## amorphous In-Ga-Zn oxide (In:Ga:Zn = 2:3:1), O atom (bonded to 2 In and 1 Ga; 3.04 Å from the defect) at an O vacancy holding two H (charge +2; as one H on metal and a hydroxyl; the missing O was bonded to 1 In and 2 Ga; nearest metals Ga at 1.9 Å, In at 1.9 Å, Ga at 3.1 Å, Ga at 3.2 Å and Ga at 3.6 Å)
HSE06 on r2SCAN geometries results
remark: such values missed their lab check; a learned potential made the glass; includes a lasting rearrangement of the glass
C_Q(¹⁷O): 4.78 MHz

## wurtzite AlN with In on 8.33% of the cation sites and La on 8.33% of the cation sites, stress-free, one quasi-random Al40In4La4N48 cell
HSE06 on r2SCAN+rVV10 geometries results
remark: this method missed its lab check
calculated energy band gap (counting any defect levels): 3.52 eV

## gas-phase dissociation Se(OH)(OtBu) → Se(OtBu) + OH
ωB97M-V//ωB97X-D3(BJ) results
remark: not checked against measurements
bond cleavage energy at 0 K: 2.83 eV

## adsorbate-free Si(001)-(2x1), gain peak (mostly the Si-H stretch of SiH bonded to three Si) in the infrared difference spectrum (after less before, reacting groups only, field normal to the surface, 20 cm-1 line width) of the step SiH3Cl(g) → SiH2Cl* + H* (at neighbouring atoms of two dimers in one row (bare Si and bare Ge)), simulation cell of 2.4 nm²
r2SCAN+rVV10 results
remark: the product may have lower forms
harm. freq.: 2152 cm^-1

## amorphous multicomponent oxide with In, Ga and Zn cations in a mole ratio of 3:1:2, O atom (neighbours Zn at 1.95 Å (which has 4 O), In at 2.13 Å (5 O), In at 2.16 Å (5 O), In at 2.17 Å (6 O); 2.59 Å from the defect) at an O vacancy (charge 0; the missing O was bonded to 4 In; nearest metals In at 2.0 Å, In at 2.1 Å, In at 2.2 Å, In at 2.6 Å and Ga at 3.5 Å)
LAK on r2SCAN geometries results
remark: such values missed their lab check; a learned potential made the glass; includes a lasting rearrangement of the glass
C_Q(¹⁷O): 2.04 MHz
quadrupolar asymmetry parameter η_Q: 0.80

## amorphous phase of GeSe2, reaction Se-Se + HCl → Se-Cl + H-Se of one molecule with one Se-Se bond, at one 2.34 Å bond picked for a low transition state and for a low product, with the attacked Se bonded to 1 Se and 1 Ge, and the leaving Se to 1 Se and 1 Ge at an angle of 101° to the bond
r2SCAN+rVV10 results
remark: a learned potential made the glass; other bonds change too; the highest of 2 saddles; the attacked bond doesn't fully break; counted from a lower form of the glass
zero-point energy correction to the transition-state energy relative to the free gas and the empty glass: -0.02 eV

## Al/Nb co-substituted Pca2₁ HfO2 (Al on 6.25% of cation sites, Nb on 6.25% of cation sites), (001) epitaxial film, biaxial strain of 0%, alloy modelled by one Hf28Al2Nb2O64 SQS, spatially uniform switching where the spacer layers turn polar and the polar layers turn into spacers
r2SCAN results
remark: the same calculation in r2SCAN+rVV10 missed its lab check; real films switch at far lower fields
intrinsic coercive field from max. dE/dP along the path, forward switching: 22.4 MV/cm
intrinsic E_c from the steepest slope of the path (backward): 20.2 MV/cm

## beta-gallia in C2/m, #12, beryllium atom occupying a gallium lattice site neighboring a vacancy on the oxygen sublattice, CN(Ga site) = 6 O at 2.00 Å on average, CN(O site) = 3 Ga at 1.87 Å on average, total moment 1 μ_B in the 0 charge state and 0 μ_B in the -1 charge state, using the metastable structure of the 0 charge state
DD-r2SCAN results
remark: one charge is never the lowest (negative U)
transition level ε(0/-) measured from the VBM: 3.15 eV
transition level ε(0/-) measured down from the CBM: 2.39 eV

## m-zirconium oxide, carbon atom occupying an oxygen lattice site neighboring a lanthanum atom occupying a zirconium lattice site, charge 0, spin 1/2, on the O site with 4 Zr at a mean 2.21 Å, about C1 symmetry, nucleus: Zr with 6 O at 2.03 to 2.22 Å and 1 C at 2.54 Å, 2.54 Å from the atom with the most spin
DD-PBE0 on HSE06 geometries results
quadrupole interaction constant eQV_zz/h for zirconium-91: -32.8 MHz
net unpaired spin inside the atomic Voronoi polyhedron: 0.061 electrons

## Ga-Zn-O in the amorphous phase (Ga:Zn at. ratio 2:1), O atom (of a hydroxyl; neighbours Ga at 1.91 Å (which has 5 O), Zn at 1.93 Å (4 O); H at 0.984 Å; 0.98 Å from the defect) at interstitial H (charge +1; as a hydroxyl; nearest metals Ga at 2.4 Å, Ga at 2.5 Å, Zn at 2.5 Å, Ga at 2.6 Å and Ga at 3.4 Å)
r2SCAN results
remark: such values missed their lab check; a learned potential made the glass; includes a lasting rearrangement of the glass
C_Q(¹⁷O): -5.59 MHz
quadrupolar asymmetry parameter η_Q: 0.74

## zinc-blende Si0.5Ge0.5 in F-43m, #216, silver atom occupying a silicon lattice site, an ordered alloy, charge 0, spin 1/2, about Cs symmetry, nucleus: Si with 4 Ge at 2.37 to 2.41 Å, 2.37 Å from the atom with the most spin, mean of 2 alike
DD-PBE0 on HSE06 geometries results
remark: not the lowest state that a search found; not HSE06's ground state; may be spin-contaminated; sensitive to the k-mesh; rough, as it's sensitive to the k-mesh; the isotropic part lacks core polarization
²⁹Si isotropic hyperfine coupling constant: -6.67 MHz
anisotropic HF interaction constant b for ²⁹Si (defined by A∥ = a + 2b): -4.05 MHz

## aqueous oxidation of the Si-Si bond of SiF3-SiH2BH3⁻ (a cluster model of boron-doped silicon) by HO2⁻, 3 additional explicit water molecules, 1 M etchant, stepwise oxidation
DLPNO-CCSD(T)/CBS//B3LYP-D4 plus ωB97M-V/SMD solvation results
remark: this method missed its lab check; continuum solvation is poor at so high a charge
activation free energy at 25 °C (largest rise from the reactants or any earlier minimum): 28.6 kJ/mol
base-10 logarithm of the per-bond Eyring rate in s⁻¹ at 25 °C and an etchant concentration of 1 mol L⁻¹: 7.8

## GaAlSb2 in P-4m2, interstitial Co, an ordered alloy
r2SCAN+rVV10 results
distance between Co and its nearest neighbor Al in the +1 charge state: 2.59 angstrom

## normal Hf-O bond in the near-interface region of HfO2 on Si(001), 1.7 Å into the amorphous HfO2 from interface 1, the upper (001) face of Si against HfO2, total charge 0, reaction: Hf-O + NH3 → Hf-NH2 + H-O
r2SCAN results
remark: one path at one site in one model; the bonds that change differ from those named; not checked against measurements
E_a (forward): 1.50 eV
barrier height for the reverse reaction: 0.47 eV
reaction energy ΔE_r (E_FS − E_IS): 1.03 eV

## gallium(III) phosphide in F-43m, #216, Zn interstitial at the Ga-core 30° Shockley partial dislocation, Burgers vector 1/6⟨112⟩, line along ⟨110⟩, glide plane (111), core structure: glide set, with its core atoms paired along the line, one defect per 15.4 Å of line
r2SCAN results
nearest-neighbor distance of Zn in bulk, q = +2: 2.40 angstrom
Löwdin charge of Zn in the bulk, charge state +2: 1.44 e

## 4H-carborundum, gallium atom occupying a silicon lattice site neighboring a vanadium atom occupying a silicon lattice site, 4H polytype, charge -1, spin 1/2, on the hexagonal site of Si and the quasi-cubic site of Si, about Cs symmetry, nucleus: V with 4 C at 1.92 to 1.98 Å, part of the defect and with the most spin
DD-PBE0 on HSE06 geometries results
net unpaired spin inside the atomic Voronoi polyhedron: 0.985 electrons

## amorphous multicomponent oxide with In, Ga and Zn cations in a mole ratio of 3:2:1, O atom (bonded to 2 In and 1 Ga; 3.38 Å from the defect) at interstitial H (charge -1; as H on metal; nearest metals In at 1.8 Å, In at 2.2 Å, Ga at 3.0 Å, Zn at 3.6 Å and In at 3.7 Å)
HSE06 on r2SCAN geometries results
remark: such values missed their lab check; a learned potential made the glass; usually not the lowest form at this charge; includes a lasting rearrangement of the glass
C_Q(¹⁷O): 5.46 MHz

## interstitial Ru in amorphous GeSe, mean of per-cell minimum-energy sites
PBEsol on r2SCAN geometries results
remark: not checked against measurements; a learned potential made the glass; charge or spin leaves the guest in some cells; inside a band
transition level ε(4+/2+) measured from the VBM: -0.13 eV

## reaction Al(CH3CH(CH2)CH3)(dmap)* → Al(dmap)* + CH3CH(CH2)CH3* on Al-terminated Ni2Al3(10-11), dmap: 1-dimethylamino-2-propoxide
optB88-vdW//rev-vdW-DF2 results
remark: the same calculation in rev-vdW-DF2 missed its lab check
barrier height from the adsorbed reactant to the transition state: 1.11 eV

## the reaction Mo((CH3)3CN)2(N(CH3)2)* → Mo((CH3)3CN)(N(CH3)2)* + (CH3)3CN* on Si-terminated Mo5Si3(110)
rev-vdW-DF2 results
remark: this method missed its lab check
barrier height from the adsorbed reactant to the transition state: 0.16 eV

## gas-phase GeCl3CH3···Al(CH3)3 adduct formed prior to ligand exchange to GeCl2(CH3)2 and Al(CH3)2Cl, in the singlet electronic state
ωB97M-V//ωB97X-D3(BJ) results
remark: not checked against measurements
ΔH(298 K) relative to separated reactants: -27.8 kJ/mol

## (775)-oriented cobalt metal surface in Fm-3m, #225, off-cut from (111), not reconstructed
RPBE on rescaled PBEsol geometries results
remark: not checked against measurements
WF: 4.59 eV
measured: Co (fcc, Fm-3m): work function = 5 eV

## Zn0.67Mg0.33O, layered hexagonal, buckling suppressed by constraint, Ga dopant on 4.17% and compensating V_cation on 2.08% of cation sites, cell and ions relaxed to zero stress, single Zn29Mg16Ga2O48 SQS cell
r2SCAN+rVV10 results
effective coordination of Zn atoms: 4.6
average first-shell bond length of Zn: 2.035 angstrom
effective coordination of Mg atoms: 4.7
average first-shell bond length of Mg: 2.023 angstrom
effective coordination of Ga atoms: 4.4
average first-shell bond length of Ga: 1.920 angstrom

## amorphous SiO2 of ordinary density, built by bond switching, reaction Si-O + HBr → Si-Br + H-O of one molecule with one Si-O bond, at one 1.64 Å bond picked for a low transition state, with the attacked Si bonded to 4 O, and the leaving O to 2 Si at an angle of 113° to the bond
r2SCAN+rVV10 results
remark: the glass is a bond-switching model
zero-point energy correction to the pre-reaction complex energy (relative to the free gas and the empty glass): 0.06 eV
ZPVE contribution to the reaction energy ΔE_r (w.r.t. the gas-phase reactant and guest-free glass): 0.12 eV

## C in Fd-3m, Al on C's site next to N on C's site, charge +1, spin 1/2, about Cs symmetry, nucleus: C with 4 C at 1.52 to 1.55 Å, 2.36 Å from the atom with the most spin, mean of 2 alike, the lower in isotropic coupling's size of 2 such
r2SCAN on HSE06 geometries results
remark: probably depends on the cell's size; in a test radical the isotropic part was over 25% off the all-electron value
isotropic HFCC for ¹³C: 7.17 MHz
dipolar part of the ¹³C hyperfine interaction, (A∥ − A_iso)/2: 2.90 MHz

## InGaZnO4 (amorphous), O atom (bonded to 1 In, 1 Ga and 1 Zn; 2.63 Å from the defect) at an O vacancy with one H 4.1 Å away (charge -1; as H on metal; the missing O was bonded to 2 Ga and 1 Zn; the metals nearest to the vacant site are In at 2.0 Å, In at 2.1 Å, In at 2.4 Å, Ga at 2.8 Å and Ga at 3.5 Å)
HSE06 on r2SCAN geometries results
remark: such values missed their lab check; a learned potential made the glass; it may ionize in a larger cell; metals trap two of the electrons, and in HSE06 such forms are almost never as stable as charge +1
C_Q(¹⁷O): 5.98 MHz

## reaction Ni(iPr-dad)2* → Ni(iPr-dad)* + iPr-dad* on Ni/Si-terminated NiSi(111) precovered with 7.8 Ni per nm², 1.54 nm² cell, iPr-dad: 1,4-diisopropyl-1,4-diazabutadiene
harmonic transition-state theory on RPBE//rev-vdW-DF2 results
remark: DFT didn't follow the whole path; may be too fast, as any rise to the separated fragments isn't counted
log10 of the forward rate constant in s⁻¹ at 200 °C: 1.0
log10 of the forward rate constant in s⁻¹ at 300 °C: 3.3
log10 of the forward rate constant in s⁻¹ at 400 °C: 4.9
log10 of the probability of reaction per surface impingement from the gas at 300 °C: -15.2

## trimolybdenum silicide in Pm-3n, #223, unsupported nanowire of diameter 0.59 nm with its axis along [111], made, 16-atom Mo12Si4 repeat unit
RPBE on rescaled r2SCAN geometries results
remark: not checked against measurements
energy per atom relative to the bulk crystal at 0 K: 1.625 eV atom⁻¹
excess energy normalized by the nominal surface area at 0 K: 2.60 J m⁻²

## rutile titania in P42/mnm, #136, osmium atom occupying a titanium lattice site, net magnetization 2 μB (q = 0), 1 μB (q = -1)
r2SCAN results
remark: depends on the cell's size; from an extrapolated curve; such values missed their lab check
lattice relaxation energy in charge state -1, starting from the relaxed structure of charge state 0: 0.41 eV
Huang–Rhys factor in charge state -1, starting from the geometry of charge state 0: 9.2

## tetragonal strontium titanium oxide in I4/mcm, #140, osmium atom occupying a titanium lattice site, charge 0, spin 1, about C1 symmetry, nucleus: Os with 6 O at 1.93 to 2.00 Å, part of the defect and with the most spin
PBEsol on HSE06 geometries results
remark: transition-metal guests' couplings missed their lab check; much of the isotropic part may be the PAW potential's error; the PAW potential made test molecules' isotropic parts too large; some of the distortion may be the host's own; the orbital term is left out, and may be large; the isotropic part lacks core polarization
isotropic hyperfine interaction constant for the osmium-189 nucleus: -197 MHz

## (0001) β-Si3N4 bearing 6.0 Si-H bonds and 6.0 NH groups per nm², etch step (*N)2(*NH)SiH + HF(g) + H2O(g) → (*N)2SiHF···*NH2 + H2O(g) (HF adding across the Si-N back bond (to *NH), with H2O as the proton's relay), in-plane cell area of 1.50 nm²
RPBE//r2SCAN+rVV10 results
remark: not checked against measurements
co-adsorption energy of the two reactant molecules (negative if bound): -0.32 eV
reaction energy from separated reactants to separated products: 0.42 eV
E(adsorbed products) − E(separated reactants): 0.55 eV
E_des of the gaseous product: -0.12 eV

## gaseous GeCl3(dmp), name: trichloro(3-dimethylaminopropyl)germane
binary-encounter-Bethe (BEB) theory on G0W0 levels//ωB97X-D3(BJ) results
remark: not checked against measurements
total electron impact ionisation cross-section at 10 eV: 0.0924 Å²
total electron impact ionisation cross-section at 12 eV: 0.761 Å²
total electron impact ionisation cross-section at 15 eV: 4.14 Å²
total electron impact ionisation cross-section at 20 eV: 11.2 Å²
total electron impact ionisation cross-section at 30 eV: 21.1 Å²
total electron impact ionisation cross-section at 50 eV: 29.0 Å²